{"compound": "triclinic GaB4As3PSb", "space_group": "P1, No. 1", "method": "r²SCAN", "average nearest-neighbor distance around As (CN = 3) [angstrom]": 2.097}